Formula  Space group  Case  Theory  Remark  Result  expt.
Pd$_2$FeSe$_2$  Ibam, no. 72  uniaxial strain ε = -0.8% along [010]  hybrid DFT (HSE06)  -  magnetic moment 0.46 μ_B/atom  -
MoLi$_2$F$_6$  P312, no. 149  -  DFT (r2SCAN)  -  a 5.060 Å; lattice parameter c 4.440 Å; mass density 3.775 g/cm3; average distance from each atom to its closest neighbor 1.982 Å; smallest first-neighbour distance of fluorine 1.967 Å; maximum first-shell bond length around fluorine 2.066 Å  -
TiZn$_2$O$_4$  I4/mmm, no. 139  -  TASK  -  computed band gap 2.21 eV  TiZn2O4 (cubic inverse spinel, Fd-3m): optical gap 3.44 eV (direct Tauc plot, phase assigned within multiphase powder, diffuse reflectance Tauc plot)
TlPS$_3$  Immm, no. 71  -  DFT (LDA)  doubtful: it relaxed to a cell whose proportions differ from the given one's by over 8%  computed lowest direct band-gap energy E$_{dir}$ 1.348 eV  -
SiGe$_4$  R$\bar{3}$m, no. 166  -  hybrid DFT (HSE06)  -  volume per atom 22.3 A^3/atom  -
Sn$_2$CdCa$_4$  R$\bar{3}$m, no. 166  under 6 GPa  DFT (r2SCAN)  -  volume per atom 27.5 A^3/atom  -
Cu2HgPbSe2Te2  C2  -  MACE-MPA-0 (machine-learned potential)  without LO-TO splitting  maximum zone-center phonon frequency (no LO-TO splitting) 170 cm-1  -
C$_{12}$H$_{10}$CuN$_{12}$  P$\bar{1}$, no. 2  -  PBE0-1/3  -  computed band gap 5.70 eV  -
In$_3$GaAs$_2$Sb$_2$  Pm, no. 6  -  r²SCAN+rVV10  -  reflectance R at λ = 589 nm 39.42 %; refractive index n (λ = 589 nm) 4.228; absorption index k at 193 nm 2.348  -
SiSn  I$\bar{4}$, no. 82  biaxially strained by +1.6% in the (001) plane  DFT-PBEsol  -  volume per atom 27.1 A^3/atom  -
Ti3NbRu3Co  Amm2  -  vdW-DF-cx  -  computed band gap 0.00 eV  -
PdCo$_7$  P$\bar{6}$m2, no. 187  -  DFT (LDA)  doubtful: it includes the strain energy of another functional's geometry  formation energy 0.06 eV/atom  -